Simulation summary

| Formula | Symmetry | Functional | Result |
|---|---|---|---|
| KAu | Cmcm | r²SCAN | formation energy per atom -0.3 eV/atom |
| monoclinic MgNa₂STe₂Zn | Cm | PET-OMAD-S (machine-learned potential) | volume 27 Å3/atom |